Computed values

tetragonal Ta-Cr-Ru compound Ta6CrRu (No. 139), Fe replacing Ru (Fe_{Ru}), 1/4 substitution by r2SCAN => DOS within ~0.4 eV of EF 0.714 states/eV per atom
monoclinic InGa6P2As5 (No. 8), neutral As-on-Ga antisite defect (As_{Ga}) (site 1 of 6), 28-atom simulation cell, with respect to the elemental phases by HSE06 (remark: doubtful: it includes the strain energy of another functional's geometry) => E_f 2.66 eV
rhombohedral ZnIn2SiO6 (No. 148), Fe replacing Si (Fe_{Si}), 1/4 substitution by HLE17 => total spin magnetic moment of the cell 2.008 Bohr magnetons, largest local spin magnetic moment μ_spin 1.967 Bohr magnetons
NbRh5Si (P4/mmm), Au substituting for Rh (11-fold site), 1 in 20 by r2SCAN => energy of substitution 0.56 eV
rhombohedral Cd2Zn2S3Te (No. 160), (11-20) face, film thickness 8.1 Å by PBEsol => ionization energy 5.57 eV
monoclinic PdNb2TeSe5 (No. 8) by rVV10 => cell volume per atom 23.8 Å3/atom
Y5ScAs3Te3 (Cm) by r2SCAN+D3(BJ)-ATM+SOC => DOS within ~0.4 eV of EF 0.391 states/eV per atom
HfTiN2 (R3m), neutral N vacancy (next to 3 Hf and 1 Ti), 28-atom cell by HSE06 => DOS within ~0.4 eV of EF 0.276 states/eV per atom